Relaxed structures from a DFT study of atomic I adsorbed on Si-terminated Mo3Si(110) precovered with 11.8 Si per nm²

They can include metastable forms and reference structures, such as a clean host or a free molecule. Learned potentials proposed many of the starting structures, and made any amorphous part.

A slab (IMo48Si40), relaxed in rev-vdW-DF2 with the first 32 atoms held:
89
Lattice="11.9807 0 0 -3.9936 11.2955 0 0 0 25" pbc="T T F"
Si 5.99 0 6
Si 9.984 1.412 6
Si 1.997 2.824 6
Si 5.99 4.236 6
Si -1.997 5.648 6
Si 1.997 7.06 6
Si 5.99 8.472 6
Si -1.997 9.884 6
Mo 0.499 0.706 6.865
Mo 3.494 0.706 6.865
Mo -0.499 3.53 6.865
Mo 8.486 3.53 6.865
Mo 4.493 6.354 6.865
Mo 7.488 6.354 6.865
Mo 0.499 9.178 6.865
Mo 3.494 9.178 6.865
Mo 7.987 0.706 7.729
Mo 5.99 2.118 7.729
Mo 3.994 3.53 7.729
Mo 1.997 4.942 7.729
Mo 0 6.354 7.729
Mo -1.997 7.766 7.729
Mo 7.987 9.178 7.729
Mo 5.99 10.589 7.729
Mo 1.498 2.118 8.594
Mo 10.483 2.118 8.594
Mo 6.489 4.942 8.594
Mo 9.485 4.942 8.594
Mo 2.496 7.766 8.594
Mo 5.491 7.766 8.594
Mo -1.498 10.589 8.594
Mo 1.498 10.589 8.594
Si 7.98 2.825 9.445
Si 0.005 4.224 9.427
Si -0.01 8.479 9.429
Si 3.995 9.876 9.428
Si 0.008 0.009 9.457
Si 3.988 1.394 9.462
Si 4.006 5.66 9.456
Si 7.975 7.05 9.454
Mo 9.442 0.675 10.305
Mo 6.521 0.76 10.333
Mo 5.457 3.478 10.316
Mo 2.546 3.566 10.307
Mo 1.461 6.315 10.293
Mo -1.477 6.396 10.314
Mo -2.544 9.115 10.307
Mo 6.536 9.208 10.316
Mo 9.981 3.529 11.127
Mo 7.981 4.928 11.126
Mo 2.008 9.16 11.108
Mo 1.997 0.696 11.163
Mo 0.014 2.121 11.167
Mo 6.002 6.352 11.175
Mo 4.017 7.765 11.167
Mo -0.005 10.554 11.159
Mo 0.396 4.847 12.068
Mo 3.499 5.061 12.122
Mo -0.403 7.888 12.111
Mo 4.384 10.481 12.087
Mo 7.499 10.706 12.124
Mo 4.496 1.99 12.187
Mo 7.574 2.253 12.205
Mo 8.497 7.64 12.228
Si 9.899 1.318 12.748
Si 5.826 4.18 12.747
Si -1.95 5.664 12.744
Si 1.912 6.976 12.739
Si -2.124 9.813 12.728
Si 2.036 11.285 12.723
Si 2.126 2.957 12.76
Si 6.116 8.605 12.784
Si 3.026 0.674 13.65
Si 0.678 1.022 13.65
Si -0.467 3.133 13.675
Si 9.155 3.643 13.659
Si 7.015 6.295 13.687
Si 4.663 6.704 13.651
Si 3.35 8.806 13.667
Si 0.959 9.346 13.673
Si -0.013 6.274 14.229
Si 7.96 0.542 14.267
Si -1.936 7.788 14.33
Si 5.924 1.911 14.383
Si 2.075 4.934 14.359
Si 6.099 10.553 14.373
Si 7.105 4.006 14.785
Si -0.974 9.914 14.969
I -1.4 10.752 17.288

A slab (IMo48Si40), relaxed in rev-vdW-DF2 with the first 32 atoms held:
89
Lattice="11.9807 0 0 -3.9936 11.2955 0 0 0 25" pbc="T T F"
Si 5.99 0 6
Si 9.984 1.412 6
Si 1.997 2.824 6
Si 5.99 4.236 6
Si -1.997 5.648 6
Si 1.997 7.06 6
Si 5.99 8.472 6
Si -1.997 9.884 6
Mo 0.499 0.706 6.865
Mo 3.494 0.706 6.865
Mo -0.499 3.53 6.865
Mo 8.486 3.53 6.865
Mo 4.493 6.354 6.865
Mo 7.488 6.354 6.865
Mo 0.499 9.178 6.865
Mo 3.494 9.178 6.865
Mo 7.987 0.706 7.729
Mo 5.99 2.118 7.729
Mo 3.994 3.53 7.729
Mo 1.997 4.942 7.729
Mo 0 6.354 7.729
Mo -1.997 7.766 7.729
Mo 7.987 9.178 7.729
Mo 5.99 10.589 7.729
Mo 1.498 2.118 8.594
Mo 10.483 2.118 8.594
Mo 6.489 4.942 8.594
Mo 9.485 4.942 8.594
Mo 2.496 7.766 8.594
Mo 5.491 7.766 8.594
Mo -1.498 10.589 8.594
Mo 1.498 10.589 8.594
Si 0.008 0.003 9.447
Si 3.984 1.402 9.45
Si 7.974 2.828 9.441
Si 0.001 4.223 9.433
Si -0.009 8.467 9.441
Si 3.997 9.872 9.422
Si 4.002 5.662 9.458
Si 7.979 7.044 9.46
Mo 9.443 0.671 10.294
Mo 6.519 0.767 10.327
Mo 5.437 3.487 10.321
Mo 2.544 3.573 10.31
Mo 1.464 6.308 10.298
Mo -1.454 6.402 10.34
Mo -2.532 9.112 10.313
Mo 6.538 9.206 10.31
Mo 1.989 0.685 11.149
Mo -0.001 2.107 11.15
Mo 9.976 3.52 11.126
Mo 7.976 4.921 11.131
Mo 1.994 9.188 11.105
Mo -0.011 10.57 11.123
Mo 5.982 6.331 11.176
Mo 4.009 7.769 11.176
Mo 0.406 4.82 12.11
Mo 4.393 10.489 12.07
Mo 7.488 10.693 12.13
Mo 4.494 1.966 12.186
Mo 7.57 2.252 12.19
Mo 3.468 5.057 12.236
Mo 8.504 7.608 12.202
Mo -0.396 7.899 12.216
Si 6.047 0.001 12.719
Si 9.897 1.308 12.744
Si 2.109 2.887 12.698
Si -1.937 5.634 12.741
Si 1.937 7.043 12.68
Si -2.159 9.812 12.735
Si 5.818 4.149 12.758
Si 6.131 8.575 12.755
Si 3.035 0.623 13.66
Si 0.693 0.997 13.654
Si -0.506 3.09 13.672
Si 9.128 3.632 13.659
Si 7.046 6.243 13.664
Si 4.718 6.666 13.696
Si 3.554 8.783 13.697
Si 1.18 9.304 13.662
Si 7.972 0.581 14.261
Si 1.989 5.03 14.25
Si -0.016 6.309 14.267
Si 5.897 1.911 14.381
Si -2.093 7.575 14.406
Si 6.063 10.504 14.368
Si 7.097 4.001 14.812
Si -0.876 9.67 14.777
I 2.163 3.734 16.402

A slab (IMo48Si40), relaxed in rev-vdW-DF2 with the first 32 atoms held:
89
Lattice="11.9807 0 0 -3.9936 11.2955 0 0 0 25" pbc="T T F"
Si 5.99 0 6
Si 9.984 1.412 6
Si 1.997 2.824 6
Si 5.99 4.236 6
Si -1.997 5.648 6
Si 1.997 7.06 6
Si 5.99 8.472 6
Si -1.997 9.884 6
Mo 0.499 0.706 6.865
Mo 3.494 0.706 6.865
Mo -0.499 3.53 6.865
Mo 8.486 3.53 6.865
Mo 4.493 6.354 6.865
Mo 7.488 6.354 6.865
Mo 0.499 9.178 6.865
Mo 3.494 9.178 6.865
Mo 7.987 0.706 7.729
Mo 5.99 2.118 7.729
Mo 3.994 3.53 7.729
Mo 1.997 4.942 7.729
Mo 0 6.354 7.729
Mo -1.997 7.766 7.729
Mo 7.987 9.178 7.729
Mo 5.99 10.589 7.729
Mo 1.498 2.118 8.594
Mo 10.483 2.118 8.594
Mo 6.489 4.942 8.594
Mo 9.485 4.942 8.594
Mo 2.496 7.766 8.594
Mo 5.491 7.766 8.594
Mo -1.498 10.589 8.594
Mo 1.498 10.589 8.594
Si 7.978 2.819 9.442
Si 0.003 4.223 9.423
Si 4.001 5.65 9.447
Si 7.977 7.05 9.45
Si -0.013 8.475 9.441
Si 3.995 9.871 9.433
Si 0.008 0.014 9.457
Si 3.985 1.396 9.46
Mo 9.451 0.659 10.298
Mo 6.533 0.754 10.341
Mo 5.456 3.464 10.313
Mo 2.545 3.558 10.309
Mo 1.456 6.318 10.293
Mo -1.468 6.414 10.328
Mo -2.55 9.134 10.321
Mo 6.538 9.221 10.31
Mo 9.98 3.541 11.104
Mo 7.975 4.922 11.123
Mo 5.981 6.332 11.149
Mo 3.993 7.756 11.148
Mo 1.988 9.168 11.126
Mo -0.012 10.568 11.128
Mo 1.988 0.683 11.175
Mo 0.016 2.122 11.179
Mo 0.398 4.843 12.069
Mo 3.494 5.044 12.133
Mo 4.401 10.467 12.112
Mo 4.512 1.956 12.202
Mo 7.594 2.25 12.217
Mo 8.489 7.612 12.186
Mo -0.417 7.902 12.189
Mo 7.462 10.704 12.238
Si 9.928 1.397 12.679
Si 5.829 4.162 12.735
Si -1.94 5.648 12.72
Si 1.91 6.954 12.743
Si 6.104 8.533 12.698
Si 2.057 11.28 12.741
Si 2.139 2.923 12.752
Si -2.167 9.797 12.756
Si 3.056 0.586 13.663
Si 0.729 1.015 13.699
Si -0.43 3.134 13.701
Si 9.175 3.652 13.665
Si 7.031 6.269 13.659
Si 4.688 6.641 13.654
Si 3.495 8.734 13.674
Si 1.149 9.273 13.66
Si 7.973 0.66 14.268
Si -0.015 6.228 14.263
Si 5.985 10.678 14.251
Si 5.897 1.924 14.406
Si 2.066 4.844 14.37
Si -2.09 7.558 14.379
Si 7.117 4.016 14.774
Si -0.882 9.641 14.811
I 6.163 9.388 16.407

A slab (IMo48Si40), relaxed in rev-vdW-DF2 with the first 32 atoms held:
89
Lattice="11.9807 0 0 -3.9936 11.2955 0 0 0 25" pbc="T T F"
Si 5.99 0 6
Si 9.984 1.412 6
Si 1.997 2.824 6
Si 5.99 4.236 6
Si -1.997 5.648 6
Si 1.997 7.06 6
Si 5.99 8.472 6
Si -1.997 9.884 6
Mo 0.499 0.706 6.865
Mo 3.494 0.706 6.865
Mo -0.499 3.53 6.865
Mo 8.486 3.53 6.865
Mo 4.493 6.354 6.865
Mo 7.488 6.354 6.865
Mo 0.499 9.178 6.865
Mo 3.494 9.178 6.865
Mo 7.987 0.706 7.729
Mo 5.99 2.118 7.729
Mo 3.994 3.53 7.729
Mo 1.997 4.942 7.729
Mo 0 6.354 7.729
Mo -1.997 7.766 7.729
Mo 7.987 9.178 7.729
Mo 5.99 10.589 7.729
Mo 1.498 2.118 8.594
Mo 10.483 2.118 8.594
Mo 6.489 4.942 8.594
Mo 9.485 4.942 8.594
Mo 2.496 7.766 8.594
Mo 5.491 7.766 8.594
Mo -1.498 10.589 8.594
Mo 1.498 10.589 8.594
Si 7.971 2.812 9.425
Si -0.009 4.221 9.431
Si 7.977 7.054 9.447
Si -0.017 8.463 9.44
Si 3.989 9.868 9.432
Si 0.01 0.017 9.466
Si 3.982 1.403 9.451
Si 4.001 5.671 9.466
Mo 9.457 0.649 10.286
Mo 6.506 0.761 10.343
Mo 5.433 3.468 10.3
Mo 2.559 3.57 10.301
Mo 1.464 6.31 10.295
Mo -2.55 9.111 10.316
Mo 6.548 9.222 10.306
Mo -1.464 6.411 10.351
Mo 9.948 3.527 11.126
Mo 7.964 4.933 11.074
Mo 1.965 9.182 11.125
Mo -0.028 10.573 11.096
Mo 1.975 0.682 11.164
Mo 0.015 2.147 11.218
Mo 5.969 6.337 11.164
Mo 4.007 7.805 11.213
Mo 7.621 2.285 12.104
Mo 0.393 4.858 12.061
Mo 4.382 10.532 12.073
Mo 3.467 5.034 12.224
Mo 8.53 7.56 12.227
Mo -0.376 7.916 12.205
Mo 7.465 10.667 12.229
Mo 4.528 1.917 12.258
Si 9.948 1.32 12.706
Si 2.17 2.872 12.696
Si 5.844 4.133 12.671
Si -1.957 5.566 12.749
Si 1.956 6.97 12.713
Si 6.163 8.516 12.704
Si -2.141 9.78 12.706
Si 2.049 11.26 12.76
Si 3.074 0.543 13.703
Si 0.746 0.899 13.717
Si 7.071 6.167 13.689
Si 4.745 6.564 13.708
Si 9.424 3.424 13.796
Si 1.437 9.133 13.759
Si -0.053 3.126 13.905
Si 3.904 8.782 13.882
Si 7.926 0.693 14.235
Si -0.047 6.236 14.242
Si 1.894 4.697 14.427
Si -2.047 7.588 14.389
Si 5.833 10.356 14.431
Si 5.776 1.898 14.491
Si 7.228 3.811 14.586
Si -0.707 9.57 14.673
I 4.593 1.38 16.73
